Calculated properties

DD-r2SCAN run on anatase TiO2, Ti-site Y (Y_{Ti}), M_tot = 2 μ_B at q = +1, M_tot = 1 μ_B at q = 0 (remark: the same atoms are lower as another defect; from an extrapolated curve; such barriers missed their lab check, and real ones can be far lower) finished: classical barrier for electron capture at charge state +1 (configuration-coordinate diagram) = 0.32 eV, nonradiative electron capture barrier in the Marcus approximation, charge state +1 before capture = 0.34 eV
HSE06 run on 4H-SiC, vacancy–F complex (V_{Si}–F_{i}), at a cubic (k) Si lattice site, total spin moment 2 μB in the -1 charge state and 1 μB in the -2 charge state (remark: the spin is unsure; from an extrapolated curve; such barriers missed their lab check, and real ones can be far lower) finished: classical barrier for electron capture at charge state -1 (configuration-coordinate diagram) = 0.02 eV
HSE06 run on Si, Al–N complex (Al_{Si}–N_{Si}), M_tot = 0 μ_B at q = 0, M_tot = 1 μ_B at q = -1 (remark: such barriers missed their lab check, and real ones can be far lower) finished: classical barrier for electron capture at charge state 0 (configuration-coordinate diagram) = 0.12 eV
HISS run on sapphire (Al2O3), Ag interstitial defect (Ag_{i}), M_tot = 0 μ_B at q = +1, M_tot = 1 μ_B at q = 0 (remark: the same atoms are lower as another defect; one charge is never the lowest (negative U); from an extrapolated curve; such barriers missed their lab check, and real ones can be far lower) finished: classical barrier for electron capture at charge state +1 (configuration-coordinate diagram) = 0.02 eV, nonradiative electron capture barrier in the Marcus approximation, charge state +1 before capture = 0.00 eV